Computed values

1. Li2PbMnBr6 (lithium lead manganese bromide) (R3): r²SCAN+U+rVV10 electron density of states mass 2.5 m_e, effective density of conduction states at 300 K 9.6e+19 per cm³, distance to the next conduction band of its spin 0.08 eV, hole mass 2.0 m_e, hole density of states mass 2.4 m_e, effective density of valence states at 300 K 9.1e+19 per cm³